Computed values

Compound & Space group & System & Method & Result \\
\hline
WMoN2 & Imm2 & (100) surface, 7.2 Å film & rev-vdW-DF2 & work function φ 4.69 eV \\
HfTaNbC3 & Imm2 & - & PET-OMAD-S (machine-learned potential) & shear modulus (VRH average) 156.8 GPa; Young's modulus (Voigt–Reuss–Hill average) 394.6 GPa; Poisson's ratio (Voigt–Reuss–Hill average) 0.259; longitudinal wave speed cL in a polycrystal 6.354 km/s; S-wave velocity of the polycrystalline material 3.626 km/s; Debye temperature from elastic wave velocities 534.0 K \\